DFT results

When LiBC in P63/mmc is calculated with r²SCAN, the ⟨V_Bader⟩(Li) is 3.0 Å³, the ⟨V_Bader⟩(B) is 3.4 Å³ and the ⟨V_Bader⟩(C) is 16.4 Å³.